First-principles data

Crystal; Symmetry; Functional; Splitting of the top two valence bands [eV]
Ba3Sc2WO9; P-3m1; r²SCAN; 0.01
Na3Y3(BO3)4; P63mc; r²SCAN; 0.17
AgVF6; R-3; r²SCAN; 0.00
KLiV2O6; C2/c; r²SCAN; 0.00
Tl3LaTb2Se6; C2/m; r2SCAN+rVV10; 1.01
NaCd2Cl5; Cmcm; r2SCAN+rVV10; 0.24
Cu2CdGeTeSe3; Cm; r2SCAN+rVV10; 0.02
Cs4SrMg3F12; R-3m; r²SCAN; 0.04
BaSmAgS3; Cmcm; r2SCAN+rVV10; 0.01
K2RhBr5; Cmcm; r2SCAN+rVV10; 0.00
TbTmAg2O4; P-3m1; r²SCAN; 0.00
(C6H4O2)(C6I2F4); P-1; r2SCAN+rVV10; 0.41
RbNa2Cu3P2; R-3m; r²SCAN; 0.00
CsK2InBr4; P2/m; r2SCAN+rVV10; 1.03
AsSe6IF6; P2/c; r2SCAN+rVV10; 0.00
Cu2ZnZrS4; I-42m; r²SCAN; 0.00
KLiHfCl6; P-31c; r2SCAN+rVV10; 0.00
LiAgF4; C2/c; r²SCAN; 0.04
C10H12N2O2; P21; r2SCAN+rVV10; 0.06
Cs3ThF7; Cm; r²SCAN; 0.00
PbPa2O6; P-3m1; r²SCAN; 1.02
CsTbTe2; P63/mmc; r2SCAN+rVV10; 0.00
KAgO2; Pmmm; r²SCAN; 0.94
Li3AgO3; P42/mnm; r²SCAN; 0.07
SbI3Br2Cl6; P-1; r2SCAN+rVV10; 0.20
Ba2BN2Cl; I4132; r²SCAN; 0.00
Tl3DyBi2Se6; C2/m; r2SCAN+rVV10; 0.76
LiTl2GaF6; Fm-3m; r²SCAN; 0.00
Mg2ZnSnF8; Cmmm; r²SCAN; 2.69
C7H12ClO6P; P-1; r2SCAN+rVV10; 0.05
SrO2; I4/mmm; r²SCAN; 0.00
C10H4Br4N2; Cc; r2SCAN+rVV10; 0.00